r²SCAN predicts that Ag$_{2}$PtPd$_{3}$S$_{6}$ (P$\bar{3}$m1, no. 164) has a formation energy of -0.4 eV/atom.